[AM05] Ba2BiTaO6 (P4/mmm, No. 123) (remark: doubtful: it includes the strain energy of another functional's geometry): ΔEf = -2.35 eV per atom
[revTPSS] AuAg3Sn4 (C2/m, No. 12): near-Fermi-level density of states (DOS, window half-width ≈ 0.2 eV) = 0.358 states/eV per atom
[SCAN] GaBi (F-43m), on the lattice of GaSb (remark: doubtful): near-Fermi-level density of states (DOS, window half-width ≈ 0.2 eV) = 0.069 states/eV per atom
[MACE-MPA-0+D3(BJ) (machine-learned potential)] In6P3As2Sb (P3m1, No. 156) (remark: without LO-TO splitting): highest-frequency Γ mode without LO–TO splitting = 320 1/cm